SiMe3Cl adsorbed on bare β-Ga2O3(010), molecularly adsorbed at 0.73 per nm²; r2SCAN+rVV10 (remark: the surface is metastable, as it has a lower form; at best metastable, as a reacted form is lower in r2SCAN+rVV10); net QTAIM charge of the adsorbate: 0.13 e; vacuum level shift upon adsorption: -1.16 eV